[PBEsol] SrHfO₃ (Pnma, #62), (0 0 1) slab, slab thickness = 8.6 Å: conduction band minimum below the vacuum level = 2.2 eV
[PW91] NbMoCN (P3m1, #156): mean density of states in a window of roughly ±0.4 eV centred on EF = 0.375 states/eV per atom
[PBEsol] rock-salt PbSe: lattice parameter a = 6.104 angstrom, volumetric mass density = 8.359 g/cm3, mean nearest-neighbor separation = 3.052 angstrom, average distance d_avg from Pb to the 6 nearest atoms = 3.052 angstrom [observed: a = 6.12 Å (cubic, 298 K), density 8.3 g/cm³ (rock salt, 300 K)]
[PBEsol] Zr4AlPb (P-6m2), (11-20) surface, 10.0 Å film: mean nearest-neighbor separation = 2.869 angstrom, z_max − z_min of the slab's atomic positions = 8.529 angstrom, shortest interatomic distance = 2.790 angstrom
[LDA] hcp Li (P63/mmc), neutral Li vacancy, 48-atom cell: mean density of states in a window of roughly ±0.4 eV centred on EF = 0.452 states/eV per atom
[optB88-vdW] CdGeBrCl₅, 2D slab: average electron effective mass = 2.70 m0
[GLLB-SC] MgZnS₂ (Cm, #8): calculated band-gap energy = 4.9 eV
[r2SCAN] orthorhombic KCNS, (0 1 0) slab, slab thickness = 13.1 Å: surface energy γ = 0.2 J m-2